compound, space group, case, method, remark, result
short-circuited Ru(0001)/Pca2_1-Hf₀.₅Zr₀.₅O₂(111)/Ru(0001) heterostructure, -, "6 cation planes thick, ordered alloy, hcp Ru strained to fit the film, abrupt single-domain model, polarization counted from cubic fluorite, with 1/2 H added for each outermost cation at its top interface, polarized away from the top interface, planes counted from the interface that the polarization points away from", r2SCAN+rVV10, not checked against measurements, mean Bader charge per cation in cation plane 1 2.60 e; mean Bader charge per cation in cation plane 2 2.67 e; mean Bader charge per cation in cation plane 3 2.67 e; mean Bader charge per cation in cation plane 4 2.67 e; mean Bader charge per cation in cation plane 5 2.67 e; mean Bader charge per cation in cation plane 6 2.52 e
Pt cluster with 6 atoms on Mo(110), -, "adsorption only, no surface reaction", RPBE, the same calculation in r2SCAN+rVV10 missed its lab check, energy of the heaped or upright form less the flat-lying form 2.32 eV
amorphous Si₃N₄ with 4.3×10¹⁴ cm⁻² NH₂ and 4.3×10¹⁴ cm⁻² NH, -, "methylsilane adsorbed, at a gas pressure of 10 Pa, in a 1.16 nm² simulation cell", transition-state theory on optB88-vdW//r2SCAN+rVV10, not checked against measurements; one patch of a glass that a learned potential made; the slab has a lower form, "log₁₀ of the equilibrium fractional surface coverage of the undissociated molecule at 250 °C, reactions excluded -7.7"
monoclinic HfO2, P21/c, "Cu on Hf's site, net spin 2 μB at charge -1 and 1 μB at charge -2, in a metastable form at charge -1", HSE06, the host also self-traps holes; such energies were too low in their lab check, "vertical excitation energy from the VBM to the defect level, initial charge state -1 2.74 eV"
transition state for the gas-phase reaction of Al(CH₃)₃ with Si(OH)(CH₃)(OSiH₃)₂ to give Al(OSi(CH₃)(OSiH₃)₂)(CH₃)₂ and CH₄, -, singlet path; second reactant: a molecular model of a silanol beside a methyl; surface modeled: a low-k organosilicate, ωB97X-D3(BJ), -, modulus of the imaginary frequency ω‡ 1113 1/cm; r_Al–H (extra reactant–reactant bond) 1.81 Å; bond order (Mayer) of the additional Al···H bonding interaction between the reactants 0.14; Hirshfeld group charge Q of the atoms originating from the first reactant -0.03 e
Ti2N, P42/mnm, "Si migration by the vacancy mechanism, on Ti's site, paired with a vacancy of Ti", r2SCAN, -, transition-state silicon magnetic moment 0.0 μB; relaxation volume at the saddle point -2.5 Å^3; shortest Si-N interatomic distance at the saddle point 1.89 Å
the reaction O2* → 2 O* on Ir(111) precovered with 1.2 (MeCp) per nm², -, 1.61 nm² cell, RPBE//rev-vdW-DF2, not checked against measurements, reaction energy with each species adsorbed separately -2.02 eV
hexagonal La₂O₃, -, "H-Al pair (Hᵢ–Al(La)), lowest formation energy configuration for each q", HSE06, not checked against measurements, "algebraically smallest eigenvalue of Pij, the elastic dipole tensor, in the +1 charge state with EF at the valence-band edge (positive if the crystal expands) -9.2 eV; middle eigenvalue of the elastic dipole tensor, charge state +1, EF at the valence band maximum (positive for lattice expansion) -6.6 eV; largest principal value of the elastic dipole tensor in charge state +1 with the Fermi level at the VBM (positive for lattice expansion) 4.3 eV"
gaseous Ti2(C6H15NSi)2(NMe2)4 (C6H15NSi has SMILES CC(C)(C)[Si](C)(C)[N-2]), -, "from the crystal with space group P21/c, 2 formula units per primitive cell", rev-vdW-DF2, -, total dipole moment μ_tot 0.00 D; lowest harmonic vibrational frequency 13 1/cm; mean Ti-N bond length 1.924 Å; mean bridged Ti-Ti distance 2.804 Å
Ru(dmbd)(CO)3 adsorbed on Al-terminated RuAl(100) precovered with 4.3 C2H5 per nm², -, "1.61 nm² cell, dmbd: 2,3-dimethylbutadiene", r2SCAN+rVV10//rev-vdW-DF2, the same calculation in rev-vdW-DF2 missed its lab check on clean surfaces, binding energy to the surface (negative if bound) -0.65 eV
molybdenum cobalt boride Mo₂CoB₂, "Immm, #71", "monocrystalline with (100) top facet, current flow in the plane of that facet and normal to [010], zero surface specularity", r2SCAN + a Boltzmann size-effect model, not checked against measurements; its bulk resistivity comes from a calculation that missed its lab check, "ρ(295 K) of a square wire, w = h = 5 nm 57.5 micro-ohm cm; ρ(295 K) of a square wire, w = h = 10 nm 41.4 micro-ohm cm; ρ(295 K) of a square wire, w = h = 20 nm 33.8 micro-ohm cm"
α-Al2O3, R-3c, "interstitial C, net spin 1 μB at charge +1 and 0 μB at charge 0, in a metastable form at charge 0", r2SCAN, one charge is never the lowest (negative U); such energies were too low in their lab check, "vertical transition energy for radiative electron capture, initial charge state +1 0.62 eV; vertical excitation energy from the defect level to the CBM, initial charge state 0 5.63 eV; vertical emission energy for recombination of a valence band hole with the defect in charge state 0 1.53 eV; vertical excitation energy from the VBM to the defect level, initial charge state +1 6.53 eV"
"Si nitride Si-N bond cleavage by F⁻ (Si(NH₂)₃-NHSiH₃ cluster, water as solvent)", -, "plus 3 explicit H2O, etchant conc. 1 M, proceeding associatively", r2SCAN-D4/SMD//B3LYP-D4, this method missed its lab check; the change with temperature is unreliable; ωB97M-V's Si-N barriers are far below those from measured etch rates, per-bond log10 TST rate (rate in s⁻¹) for 1 M etchant at T = 80 °C -0.3
"bare Si(100), with buckled dimers (p(2×2))", -, "C atom (bonded to H and 2 C; one of 3 alike) of intact adsorbed aniline, coverage 0.85 per nm²", PBEsol ΔSCF on r2SCAN+rVV10 geometries, "not checked against measurements; less sure, as electrons probably drifted into a level that the hole pulls down", "core-level C 1s binding-energy shift (relative to C bonded to H and 2 C in gaseous aniline, 1.39 and 1.39 Å from its heavy neighbours) -0.55 eV"
amorphous In-Ga-Zn-O (In:Ga:Zn = 4:1:1), -, "In atom (bonded to 5 O; 3.80 Å from the defect) at an O vacancy (charge 0; the missing O was bonded to 1 In, 1 Ga and 2 Zn; nearest metals Ga at 1.6 Å, In at 1.7 Å, Zn at 2.4 Å, Zn at 2.5 Å and Zn at 3.5 Å)", r2SCAN, "such values missed their lab check, which had only other elements; a learned potential made the glass", quadrupole coupling constant C_Q of ¹¹⁵In 60 MHz; η (EFG) 0.46
MoO(NH)(OH)Cl* decomposition to Mo(NH)(OH)Cl* + O* over Mo/N-terminated β-Mo₂N(001), -, -, harmonic transition-state theory on rev-vdW-DF2, this method missed its lab check on barriers; the program warned about an electronic state, log10 of the rate constant of the forward reaction in s⁻¹ at 200 °C -3.2; log10 of the rate constant of the forward reaction in s⁻¹ at 300 °C -0.2; log10 of the rate constant of the forward reaction in s⁻¹ at 400 °C 1.9; log10 of the backward rate constant in site⁻¹ s⁻¹ at 300 °C and unit coverages 7.0
intermetallic RuAl₆, "Cmcm, #63", "relaxed using the r2SCAN functional, b the shortest axis and c the longest", r2SCAN + Boltzmann transport with a constant mean free path, not checked against measurements, "transverse Lorentz-force magnetoresistance Δρ/ρ (mean over three axes, B × MFP = 100 T nm) 3.7 %; transverse Lorentz-force magnetoresistance Δρ/ρ (mean over three axes, B × MFP = 1000 T nm) 110 %; ordinary (orbital) longitudinal magnetoresistance averaged over three axes at a field–mean-free-path product of 100 T nm 1.9 %; ordinary (orbital) longitudinal magnetoresistance averaged over three axes at a field–mean-free-path product of 1000 T nm 22 %"
SiH on CoSi(100) with mixed Co/Si termination, -, in-plane cell area 1.17 nm², optB88-vdW//rev-vdW-DF2, not checked against measurements, "E_form per adsorbate (mean, 0.9 nm⁻², reference states SiH₄(g), H₂(g)) -0.30 eV; E_form per adsorbate (mean, 2.6 nm⁻², reference states SiH₄(g), H₂(g)) -0.58 eV; E_form per adsorbate (mean, 5.1 nm⁻², reference states SiH₄(g), H₂(g)) -0.58 eV; E_form per adsorbate (mean, 7.7 nm⁻², reference states SiH₄(g), H₂(g)) -0.56 eV; E_form per adsorbate (mean, 10.2 nm⁻², reference states SiH₄(g), H₂(g)) -0.50 eV; E_form per adsorbate (mean, 12.8 nm⁻², reference states SiH₄(g), H₂(g)) -0.35 eV"
a-GaZnO (Ga:Zn = 1:2), -, "Zn atom (bonded to 4 O at 1.94 to 1.99 Å), quenched, defect-free, sample ID 1", LAK on r2SCAN geometries, such values missed their lab check; a learned potential made the glass, ⁶⁷Zn quadrupolar coupling constant C_Q -12.5 MHz
AlMe2Cl on the clean (110) surface of tungsten, -, associative (non-dissociative) adsorption at 0.88 nm⁻², vdW-DF2, "the same calculation in r2SCAN+rVV10 missed its lab check; counts from the monomer, though the vapour can be largely dimers; at best metastable, as a reacted form is lower in r2SCAN+rVV10", ΔE_ads (negative means binding) -1.17 eV
a-InGaZnO₄, -, "O atom (bonded to 1 In and 2 Ga; to 1 In, 2 Ga and 1 Zn without the defect; 2.49 Å from the defect) at an O vacancy (charge 0; the missing O was bonded to 2 In, 1 Ga and 1 Zn; nearest metals In at 2.0 Å, In at 2.1 Å, Ga at 2.4 Å, Zn at 2.4 Å and In at 3.2 Å)", r2SCAN, not checked against measurements; a learned potential made the glass; with the core hole its sign may differ, initial-state chemical shift of the O 1s binding energy from its mean in the defect-free film 0.14 eV; initial-state O 1s core-level binding energy shift relative to the same atom in the defect-free structure 0.00 eV
gaseous HfCpF3⁻, -, "doublet, anion of: (cyclopentadienyl)trifluorohafnium", ωB97X-D3(BJ), the ion is at best metastable, minimum Hirshfeld spin population on any F atom 0.02; maximum Hirshfeld atomic spin population for F 0.03
gas-phase dissociative ionization e⁻ + SiMeF3 → SiF3⁺ + CH3 + 2 e⁻, -, -, r2SCAN-D4//ωB97X-D3(BJ), not checked against measurements, 0 K thermochemical limit for the reaction 13.30 eV
vacant O site near the boundary between non-crystalline ZrO₂ and non-crystalline Al₂O₃, -, "3.1 Å deep in the a-ZrO₂ layer measured from interface 2, bonded to 2 Zr", HSE06, one site in one model, net spin magnetic moment in charge state 0 0.00 μB; minimum Zr–Zr distance across the vacancy (q = 0) 4.84 Å